Calculated properties

B2 LuCu (wavelength: 555, thickness: 10) was studied in PBEsol, from the optical spectrum, where its plasma frequency ω_p of the free electrons equals 5.52 eV. CaAuAl [Pnma] was studied in r2SCAN, from the optical spectrum, where its plasma frequency ω_p of the free electrons equals 4.04 eV. Within r2SCAN+rVV10, from the optical spectrum, AlSi2Se6 [I-42d, tetragonal] (wavelength: 555, thickness: 200) is found to have a plasma frequency ω_p of the free electrons of 1.05 eV. Sc2RuAl [Fm-3m] was studied in r2SCAN, from the optical spectrum, where its plasma frequency ω_p of the free electrons equals 4.35 eV. Within r2SCAN, from the optical spectrum, rhodium ditelluride [Pnnm, orthorhombic] is found to have a plasma frequency ω_p of the free electrons of 4.19 eV. Sr2AlIrO6 [Fm-3m, cubic] was studied in r2SCAN, from the optical spectrum, where its plasma frequency ω_p of the free electrons equals 2.14 eV. Within PBEsol, from the optical spectrum, Li2MgGa [F-43m, cubic] (wavelength: 633, thickness: 10) is found to have a plasma frequency ω_p of the free electrons of 6.32 eV. Within r2SCAN, from the optical spectrum, Ti2CN [R-3m, rhombohedral] is found to have a plasma frequency ω_p of the free electrons of 6.32 eV. MgIn [Fd-3m, cubic] was studied in r2SCAN, from the optical spectrum, where its plasma frequency ω_p of the free electrons equals 8.69 eV. NbMo2Al [Ama2, orthorhombic] was studied in r2SCAN, from the optical spectrum, where its plasma frequency ω_p of the free electrons equals 2.75 eV. rhombohedral NiF3 [R-3c] was studied in r2SCAN, from the optical spectrum, where its plasma frequency ω_p of the free electrons equals 2.54 eV. Ca2MgPd2 [Immm, orthorhombic] was studied in r2SCAN, from the optical spectrum, where its plasma frequency ω_p of the free electrons equals 5.12 eV. Sr3SbO [Pm-3m, cubic] was studied in r2SCAN+rVV10, from the optical spectrum, where its plasma frequency ω_p of the free electrons equals 3.57 eV. Within r2SCAN, from the optical spectrum, SrCaNi2H6 [Fm-3m, cubic] is found to have a plasma frequency ω_p of the free electrons of 5.04 eV. Ca4MgRu [F-43m, cubic] was studied in r2SCAN, from the optical spectrum, where its plasma frequency ω_p of the free electrons equals 1.42 eV. LaIn14As [P4/mmm, tetragonal] was studied in r2SCAN+rVV10, from the optical spectrum, where its plasma frequency ω_p of the free electrons equals 7.11 eV.